{"compound": "SnInSe3", "space_group": "P-31m, No. 162", "method": "PET-OMat-S (machine-learned potential)", "remark": "doubtful: it includes the strain energy of another functional's geometry", "formation energy from the elements [eV atom⁻¹]": -0.36}